{"formula": "amorphous multicomponent oxide with In, Ga and Zn cations in a mole ratio of 5:1:3", "case": "In atom (bonded to 5 O; 3.68 Å from the defect) at an O vacancy (charge 0; the missing O was bonded to 3 In and 1 Zn; nearest metals In at 1.7 Å, In at 1.9 Å, Zn at 2.2 Å, In at 2.7 Å and In at 3.5 Å)", "xc": "LAK on r2SCAN geometries", "remark": "such values missed their lab check, which had only other elements; a learned potential made the glass", "C_Q (e²qQ/h) of ¹¹⁵In [MHz]": -167}
{"formula": "amorphous multicomponent oxide with In, Ga and Zn cations in a mole ratio of 4:2:3", "case": "In atom (bonded to 4 O; to 5 O without the defect; 3.93 Å from the defect) at interstitial H (charge -1; as H on metal; nearest metals Zn at 1.7 Å, In at 2.0 Å, Zn at 2.4 Å, Ga at 3.2 Å and In at 3.2 Å)", "xc": "HSE06 on r2SCAN geometries", "remark": "such values missed their lab check, which had only other elements; a learned potential made the glass; usually not the lowest form at this charge", "C_Q (e²qQ/h) of ¹¹⁵In [MHz]": 216}